crystal	method	remark	log10 of the compensating charge density in cm⁻³
SnO grown at 300 °C (anion share 1) with Na at a doping level of 10^16.3 cm⁻³	VASP (PBEsol)	an upper limit	12
diamond (C) containing 10^18.75 B atoms/cm³, synthesized in 10^−3 bar of hydrogen at 900 °C and subsequently heat-treated at 575 °C	VASP (PBEsol with hybrid band edges)	hydrogen from H2 or its compound with the anion, whichever gives it the lower chemical potential; an upper limit	12
Ga-doped Si with a doping level of 10^19.47 cm⁻³ and a growth temperature of 1000 °C	our DFT code (r2SCAN)	an upper limit	12
Cu2O, doped with 10^16 cm⁻³ Na, grown at 640 °C with anion share 0.8	HSE06 defect energies in mass-action equilibrium	an upper limit	12
BAs, doped with 10^19.75 cm⁻³ Be, grown at 900 °C with anion share 1	our DFT code (r2SCAN)	an upper limit	12
WS2 grown at 1100 °C (anion share 0.76) with Nb at a doping level of 10^20.3 cm⁻³	our DFT code (r2SCAN)	an upper limit	12
ZnTe, doped with 10^17.5 cm⁻³ P and 10^17.5 cm⁻³ S, grown at 700 °C with anion share 0.5	HSE (33% exact exchange) defect energies in mass action	an upper limit	12
SnS–SnSe alloy (10% SnSe) doped with Na to 10^18.55 cm⁻³, grown at 400 °C, anion share 1 and a hydrogen partial pressure of 10^−1.5 bar, with a post-growth anneal at 400 °C	our DFT code (r2SCAN)	hydrogen from H2 or its compound with the anion, whichever gives it the lower chemical potential; an upper limit	12
SnS grown at 275 °C (anion share 1) with Na at a doping level of 10^18.8 cm⁻³	VASP (PBEsol with hybrid band edges)	an upper limit	12
Ge, doped with 10^17 cm⁻³ Ga, grown at 900 °C	VASP (PBEsol with hybrid band edges)	an upper limit	12
GaAs doped to 10^16.4 cm⁻³ with carbon and heat-treated at 400 °C following growth at 600 °C in 10^−1 bar of hydrogen with the anion chemical potential a fraction 0.38 of the way from the anion-poor to the anion-rich limit	VASP (PBEsol)	an upper limit	12
SnSe grown at 300 °C (anion share 0.9) with Na at a doping level of 10^18.35 cm⁻³	VASP (PBEsol with hybrid band edges)	an upper limit	12
Zn-doped Ge with a doping level of 10^15.4 cm⁻³ and a growth temperature of 700 °C	VASP (PBEsol)	an upper limit	12
GaAs grown at 550 °C (anion share 0.3) with Zn at a doping level of 10^17 cm⁻³	HSE (33% exact exchange) defect energies with PBEsol corrections in mass action	an upper limit	12
ZnO grown at 700 °C (anion share 1) with Li at a doping level of 10^18.3 cm⁻³	VASP (PBEsol)	an upper limit	12
4H polytype of SiC containing 10^17.8 Al dopant atoms/cm³ after growth at 1550 °C in a 10^−1 bar hydrogen ambient with anion share 1	our DFT code (r2SCAN)	hydrogen from H2 or its compound with the anion, whichever gives it the lower chemical potential; an upper limit	12